Computed values

Within DD-PBE0 on HSE06 geometries, bismuth at a substitutional site adjacent to phosphorus at a substitutional site in diamond-cubic Ge [Fd-3m] (at the measured lattice, charge +1, spin 1/2, about Cs symmetry, nucleus: Ge with 3 Ge at 2.43 Å and 1 Bi at 2.70 Å, 4.48 Å from the atom with the most spin) (remark: this charge is never the stable one; rough, as it's sensitive to the k-mesh; the isotropic part lacks core polarization) is found to have an a_iso(⁷³Ge) of -0.79 MHz and a ⁷³Ge axial hyperfine parameter b (defined by A∥ = a + 2b) of -2.85 MHz.
gaseous ZnCl(OEt) (name: chloro(ethoxo)zinc) was studied in binary-encounter-Bethe (BEB) theory on G0W0 levels//ωB97X-D3(BJ) (remark: not checked against measurements), where its total EI cross section (12 eV) equals 0.281 Å², its total EI cross section (15 eV) equals 1.60 Å², its total EI cross section (20 eV) equals 4.39 Å², its total EI cross section (30 eV) equals 8.59 Å², its total EI cross section (50 eV) equals 12.3 Å² and its total EI cross section (70 eV) equals 13.4 Å².